Simulation summary

| Formula | Space group | System | Method | Remark | Result |
|---|---|---|---|---|---|
| Al(C₂H₅)Br₂ on the Al-terminated (110) surface of Al₃Ti | - | - | rev-vdW-DF2 | this method missed its lab check; some starts fell apart, so it may be short-lived | E_ads (negative if bound) -1.93 eV; E_f (vs. Al(s), HBr(g), CH₄(g), H₂(g)) -2.67 eV |
| aqueous reaction Zn(OH)(H₂O)₂-OZn(OH)(H₂O)₂ + H₃PO₄ (Zn-O scission, cluster model of In, Ga, Zn or Sn oxide, e.g. IGZO, ITO) | - | explicit solvation by 3 further H2O, 1 mol dm⁻³ etchant, mechanism in which the metal first coordinates the new ligand | ωB97M-V/SMD//B3LYP-D4 | this method missed its lab check; in ωB97M-V/SMD it lies below a neighboring minimum, so is no barrier from that side; includes the metal's uptake of water; the metal may hold too few waters; forms with a further bridge, which can be much lower, were left out | Gibbs energy of activation Δ‡G for TS1 measured from the isolated reactants (formation of the Zn-O bond, 25 °C) -57.6 kJ mol⁻¹ |
| [Co(NH₃)₃(H₂O)₃]²⁺ in aqueous solution | - | oct., spin mult. 4 | B3LYP-D4/C-PCM with 12 explicit outer waters | - | mean cobalt–ammonia bond length 2.159 Å; Co–water bond distance (avg.) 2.185 Å; nHB donated to outer-shell waters 9; number of hydrogen bonds accepted from outer-sphere water molecules 3 |
| pristine W(110) | - | reaction HfCp2Cl2 → HfC10H8Cl* + H* + H* + Cl* (in which further bonds part too; HfCp2Cl2 = dichlorobis(cyclopentadienyl)hafnium), 1.13 nm² supercell, gas pressure 10 Pa | transition-state theory on optB88-vdW//r2SCAN+rVV10 | r2SCAN+rVV10 missed its lab check on sticking probabilities; other bonds change too; the saddle covers only part of the step; the saddle may be that of another motion; with estimated vibrations | log10 of the rate constant of the reverse reaction in s⁻¹ at 250 °C -20.1; log10 of the reactive sticking coefficient at 250 °C 0.0 |
| silicon (001) (clean, 2x1 reconstruction) | - | band of the antisymmetric Si-H stretch of SiH2 bonded to Ge and Si (one mode per cell) at the reacting site after the step Si2H6(g) → Si2H5* + H* (at neighbouring atoms of two dimers in one row (bare Si and bare Ge)), 2.4 nm² supercell | GGA-PBEsol | the product may have lower forms | harmonic vibrational wavenumber ν̃ 2147 1/cm |
| amorphous In-Zn oxide (In:Zn = 1:3) | - | O atom (bonded to 1 In and 3 Zn; 3.27 Å from the defect) at an O vacancy holding two H (charge +2; as one H on metal and a hydroxyl; the missing O was bonded to 1 In and 3 Zn; nearest metals Zn at 1.9 Å, Zn at 1.9 Å, In at 2.4 Å, Zn at 2.5 Å and Zn at 3.0 Å) | r²SCAN | not checked against measurements; a learned potential made the glass; without the cell's charged background, about 0.2 eV higher per unit of positive charge; with the core hole its sign may differ | initial-state O 1s core-level binding energy shift relative to the O average in the defect-free film 0.08 eV; initial-state ΔBE(O 1s) vs. the same atom without the defect 0.07 eV |
| a-InGaZnO (In:Ga:Zn = 1:1:4) | - | O atom (bonded to 1 Ga and 3 Zn; 3.99 Å from the defect) at an O vacancy (charge 0; the missing O was bonded to 4 Zn; nearest metals Zn at 1.7 Å, Zn at 1.8 Å, Zn at 2.0 Å, Zn at 2.1 Å and Zn at 2.8 Å) | HSE06 on r2SCAN geometries | such values missed their lab check; a learned potential made the glass | ¹⁷O C_Q -1.42 MHz |
| polar Pca2₁ ZrO₂ containing Pb on 6.25% of cation sites together with compensating O-site vacancies on 3.12% of O sites | - | σ = 0, Zr₃₀Pb₂O₆₂ SQS (one configuration), monodomain, direction 1 = longest axis, direction 3 = +P defined from the fluorite structure | r2SCAN+rVV10 | not checked against measurements | d33 -2.1 pm/V; d31 -2.8 pm/V; d32 -4.6 pm/V; d15 -3.1 pm/V; d24 8.0 pm/V; piezoelectric strain coefficient d33,f of a laterally clamped film, along c -4.41 pm/V |
| ZrO₂, tetragonal, S.G. P42/nmc | - | epitaxially strained to the (001) plane of the polar phase at 0% biaxial strain, in its own lowest-energy orientation | r²SCAN | the same calculation in r2SCAN+rVV10 missed its lab check | energy difference from the polar Pca2_1 film, E − E_film(Pca2_1) 34.5 meV per formula unit |
| gaseous RuF5 | - | at 10 Pa with 100 Pa N₂ as the bath gas | unimolecular rate theory on r2SCAN-D4//PBE0-D3(BJ) | the same calculation in ωB97M-V missed its lab check on main-group rates; the vapour is mostly oligomers, which may decompose faster; faster routes may be missing | log10 of the upper limit to the total single-step unimolecular decomposition rate via monomers in s⁻¹ at 100 °C -30.4; log10 of the upper limit to the total single-step unimolecular decomposition rate via monomers in s⁻¹ at 200 °C -18.8; log10 of the upper limit to the total single-step unimolecular decomposition rate via monomers in s⁻¹ at 300 °C -11.4; log10 of the upper limit to the total single-step unimolecular decomposition rate via monomers in s⁻¹ at 400 °C -6.5; temperature at which an upper bound on the total one-step unimolecular decomposition rate by way of monomers reaches 0.01 s⁻¹ 590 °C |
| the gas-phase ion-pair formation e⁻ + c-C4H3F5 → C4H2F5⁺ (SMILES FC1[CH]C(F)(F)C1(F)F) (rearranged) + H⁻ + e⁻ | - | parent molecule: 1,1,2,2,3-pentafluorocyclobutane | B2GP-PLYP-D3(BJ)//ωB97X-D3(BJ) | not checked against measurements | thermodynamic threshold energy at 0 K 11.83 eV |
| bare Mo(110) | - | reaction acetone → C3H5O* + H* (by C-H scission), 1.12 nm² cell | RPBE//r2SCAN+rVV10 | r2SCAN+rVV10 missed its lab check on barriers; the adsorbed molecule has a nearly broken bond | barrier height measured from the adsorbed state 0.53 eV |
| Nb₂N | P3̄1m | dissolved Co, element-rich limits at μi = μi(pure element) or where a vacancy formation energy reaches zero, other compounds neglected | optB86b-vdW on r2SCAN geometries | the same calculation in r2SCAN missed its lab check; this route is in doubt | activation energy for Nb-vacancy-mediated diffusion at equilibrium under Nb-rich conditions, referenced to the most stable site 5.35 eV; N-rich equilibrium activation enthalpy of diffusion via V_Nb, with its most stable site as the zero of energy 3.77 eV |
| gaseous Cu(SiH3)(vtms) | - | vtms: vinyltrimethylsilane, SiC5H12 | ωB97X-D3(BJ) | - | permanent dipole moment 6.25 D |
| gaseous NiHF⁻ | - | doublet, anion of: fluorohydridonickel | ωB97X-D3(BJ) | - | vibrational zero-point energy 0.154 eV |
| PbS | Fm3̄m | slip by 1/6[-1-12] on (111) | PBEsol on r2SCAN geometries | not checked against measurements; the crystal is soft or unstable, so it depends on the cell's height | unstable SFE with out-of-plane relaxation only 361 mJ/m²; generalised stacking fault energy at complete slip, with relaxation restricted to the normal direction 324 mJ/m² |